Simulation summary

Compound, Case, Method, Remark, E_seg relative to a substitutional site in bulk RuAl (negative if bound) [eV]
substitutional Ni at the Ru site of the Σ5 (310)[001] symmetric tilt grain boundary in CsCl-type RuAl, "most compressed Ru substitutional site, solute coverage 1/0.84 nm⁻²", r2SCAN, not checked against measurements, 0.31